First-principles data

compound; system; theory; remark; ⁷⁵As NQCC [MHz]; ηQ
GaAs (gallium arsenide); oxygen–arsenic defect pair (O_{As}–As_{Ga}), charge 0, spin 1/2, about C3v symmetry, nucleus: As with 4 Ga at 2.45 to 2.48 Å, 8.31 Å from the atom with the most spin, mean of 6 alike; HSE06; "this charge is never the stable one; the cell is far too small for this state; the sign means little, as η is near 1"; 10.1; 0.92